Task: estimate the diffusion Monte Carlo on cohesion (with LDA's fixed nodes, against r²SCAN) result for orthorhombic Al₄SiC₄ in Pnma.
Answer: DMC correction to the cohesive energy -0.01 eV atom⁻¹